DFT results

With DFT (LDA), we obtain for K3SO2 (P3) (remark: doubtful: the cell and its end members may not have kept one structure) an energy of mixing from KS and KO in the P-62m structure of -17.47 meV/atom.